First-principles data

ωB97X run on trigonal GaCs2AgF6 [P-3m1], fixed AgTl2GaF6 cell finished: computed electronic band gap = 10.4 eV
HSE06 hybrid DFT run on trigonal ordered KSnP0.5Sb0.5 [P3m1] finished: computed electronic band gap = 0.5 eV
HSE06 hybrid DFT run on tetragonal AlCuPt2 [I4/mmm] finished: computed electronic band gap = 0.0 eV
DFT (PBEsol) run on tetragonal Sc2GeS [I-42d] finished: computed electronic band gap = 0.2 eV